Calculated properties

In3Ga2P3Sb2 (Cm), neutral antisite P on the Ga sublattice (site 2 of 2), 30-atom cell, chemical potentials of the pure elements; rSCAN (remark: doubtful: it includes the strain energy of another functional's geometry); formation enthalpy 2.34 eV
MnHgSeTe (P3m1), (11-20) face, 4.4 Å thick layer; HSE06 hybrid DFT (remark: not the ground state; doubtful: this k-mesh is coarse for a metal); ionization potential (IP) 5.69 eV